Compound, Symmetry, Case, Theory, Remark, Result
amorphous In-Ga-Zn-O (In:Ga:Zn = 10:1:1), -, "In atom (bonded to 5 O; 3.41 Å from the defect) at interstitial H (charge -1; as a hydroxyl; nearest metals In at 2.4 Å, In at 2.7 Å, In at 2.8 Å, Ga at 2.9 Å and In at 3.4 Å)", LAK on r2SCAN geometries, "such values missed their lab check, which had only other elements; a learned potential made the glass; the structure isn't a minimum in HSE06; it may ionize in a larger cell; metals trap two of the electrons, and in HSE06 such forms are almost never as stable as charge +1; includes a lasting rearrangement of the glass", quadrupole coupling C_Q of ¹¹⁵In -198 MHz
an extra S atom in amorphous MoN, -, "mean over cells, without zero-point energy", RPBE on rescaled r2SCAN geometries, "not checked against measurements; a most stable site has a host atom moved to another place, and a lower one may have been missed; a cell of the glass isn't fully settled; a learned potential made the glass", "solution energy at the most stable site (per atom, from triplet S2 gas) -0.69 eV"
reaction CuI* → Cu* + I* on Al/Cu-terminated θ-CuAl2(101), -, -, rev-vdW-DF2, this method puts whole depositions too far uphill, reaction energy (each species adsorbed separately) -0.10 eV
Ru(acac)2(CO) adsorbed on Al/Ru-terminated RuAl(110), -, acac: acetylacetonate, optB88-vdW//rev-vdW-DF2, the same calculation in rev-vdW-DF2 missed its lab check, "formation energy (against Ru(s), CH4(g), H2O(g) and H2(g)) 8.99 eV"
OsSi, Pm-3m, "free-standing 0.83 nm thick (110) film, 4 atomic layers", r²SCAN, this method missed its lab check on elements' work functions, work function 5.05 eV
[CeF3(OH)(H2O)2]⁻ anion in water, -, "roughly octahedral, doublet", ωB97M-V/SMD//B3LYP-D4 with no outer waters, -, HOMO energy -7.793 eV; LUMO energy (may be a diffuse state) 0.491 eV; continuum solvation energy -307.6 kJ/mol; dipole moment (about the center of mass) 7.42 D
α-Al2O3, R-3c, "Ir_i center, charge 0, spin 1/2, about C1 symmetry, nucleus: Al with 6 O at 1.85 to 1.97 Å, 4.11 Å from the atom with the most spin", PBEsol on HSE06 geometries, this charge is never the stable one; the isotropic part lacks core polarization, isotropic ²⁷Al hyperfine coupling a 24.0 MHz; axial ²⁷Al hyperfine coupling b (A∥ = a + 2b) 1.68 MHz
bare Nb(110) substrate, -, "ordered monolayer of the thiol C12H26S (R-SH → RS* + ½ H2, R = dodecyl), coverage 4.34 molecules nm⁻², 1 per surface cell", r2SCAN+rVV10 on rev-vdW-DF2 geometries, this kind of calculation missed its lab check; such changes were mostly too negative, change in work function on coating -2.28 eV
CdTe, -, "Cl_Te-As_Te, charge 0, Cs symmetry, atom: the defect's Cl, with 3 Cd as neighbours", r²SCAN, the structure may be metastable in r2SCAN, "single-atom (Einstein) wavenumber (stiffest axis, with all other atoms held) 128 cm-1; single-atom (Einstein) wavenumber (middle axis, with all other atoms held) 123 cm-1; single-atom (Einstein) wavenumber (softest axis, with all other atoms held) 89 cm-1; single-atom (Einstein) wavenumber (stiffest axis, with all other atoms held, 64-site cell, one k-point) 127 cm-1"
interstitial H in amorphous In-Sn oxide (In:Sn = 9:1), -, -, r²SCAN, a learned potential made the glass; probably too shallow; leaves out levels buried in the valence band, standard deviation over sites of the filled Kohn-Sham level of H (charge -1) 0.19 eV
"AbC CaB-stacked PtSSe on PtSe2, with PtSSe ordered Se-Pt-S from the bottom", -, "sites labeled bottom to top, uppercase for anions and lowercase for cations, strained to the same lattice parameter", rev-vdW-DF2, not checked against measurements; sensitive to the choice of valence shells, energy relative to AbC AbC stacking 113.45 meV per unit cell; interlayer spacing between the facing atomic planes 3.712 Å
Ru, Fm-3m, substitutional S on the Ru site at the (111) intrinsic stacking fault, r2SCAN (VASP), -, Bader charge of S (on the site nearest the fault plane) -0.5 e; shortest S-Ru distance (on the site nearest the fault plane) 2.364 Å; displacement of S off its site (on the site nearest the fault plane) 0.37 Å; Bader charge of S (far from the fault) -0.5 e; shortest S-Ru distance (far from the fault) 2.403 Å; displacement of S off its site (far from the fault) 0.47 Å
α-quartz GeO2, P3121, interstitial Pd, DD-RSH-CAM, -, "distance from the Pd atom to its nearest neighbour, O (charge +4) 1.93 Å; distance from the Pd atom to its nearest neighbour, O (charge +3) 1.88 Å; distance from the Pd atom to its nearest neighbour, O (charge +2) 2.07 Å; distance from the Pd atom to its nearest neighbour, O (charge +1) 2.10 Å; distance from the Pd atom to its nearest neighbour, O (charge 0) 2.05 Å; distance from the Pd atom to its nearest neighbour, O (charge -1) 2.15 Å"
monoclinic HfO2, P21/c, "Sn_Hf-La_Hf, most stable configuration of each charge state", r²SCAN, the pair may not be bound; its two charges lie on unlike sites or axes; not checked against measurements, transition level above valence band (-1/-3) 3.99 eV; pressure coefficient of the transition level's height above the valence band (-1/-3) 59 meV/GPa; pressure coefficient of the transition level's depth below the conduction band (-1/-3) -54 meV/GPa
H_i near the Si3N4/GaN interfaces (polar faces of GaN), -, "site in GaN, distance to interface 1 = 3.7 Å, GaN(0001) of Ga polarity next to Si3N4, q = +1: bound to 1 N, q = -1: bound to 2 Ga", r²SCAN, "one site in one model; the H stays a proton, with its electrons on the stack's own atoms; its depth differs with its charge; the same calculation in HSE06 missed its lab check", effective correlation energy U (charge 0) -0.77 eV
reaction Ni(EtCp)2(g) + 1/3 Si3H8(g) → NiSi(s) + 2 cyclo[C(CHCH3)CHCHCHCH](g) + 7/3 H2(g), -, -, ωB97M(2) with measured sublimation enthalpies and rev-vdW-DF2's formation energy of the solid, the same calculation in ωB97M-V missed its lab check, reaction enthalpy at 298 K 1.17 eV